DFT results

[GGA-PBEsol] Ga2PdPtTi2 (P-6m2, no. 187): electronic DOS in a window of about ±0.4 eV centered on the Fermi energy = 0.666 states/eV per atom
[r2SCAN+D3(BJ)] P (elemental phosphorus) (Amm2, no. 38), neutral lattice vacancy (Vac(P)) (site 1 of 4), 24-atom supercell, referenced to the pure elements: defect formation enthalpy ΔHf = 0.89 eV
[GGA-PBEsol] RuH (Fm-3m), (110) surface, 9.8 Å film: E_vac − EF = 4.54 eV
[GGA-PBEsol] Fe5Ni7 (C2/m), (100) surface, 5.3 Å film: E_vac − EF = 4.75 eV
[DD-RSH-CAM] akimotoite (magnesium metasilicate), gallium-on-magnesium substitution (Ga(Mg)), 1-in-14 replacement: calculated largest spacing between adjacent energy levels near the Fermi level = 5.481 eV, calculated HOMO-LUMO energy gap ΔEHL = 3.454 eV, total spin moment per cell = 1 μ_B, highest spin magnetic moment among all atomic sites = 0.262 μ_B; vs experiment: undoped MgSiO3 (enstatite, Pbca): band gap 8.8 eV (300 K, normal-incidence specular reflectance)
[HSE] hexagonal SnTi3, manganese-on-tin substitution (Mn(Sn)), doped with 25% manganese: spin polarization near the Fermi level = 17.11 %, total spin moment per cell = 2.943 μ_B, highest spin magnetic moment among all atomic sites = 4.378 μ_B
[r²SCAN] wurtzite-derived Mg2SbN3 (110) surface, 5.1 Å thin film: ionization energy = 5.36 eV
[r²SCAN] ordered Mg0.5Zn0.5O (Cmmm, no. 65), nitrogen-on-oxygen substitution (N(O)) (site 3 of 4), 1-in-12 replacement (remark: doubtful: the moment doesn't fit the electron count, so bands are partly filled on this k-mesh): total spin moment per cell = 0.875 μ_B, highest spin magnetic moment among all atomic sites = 0.376 μ_B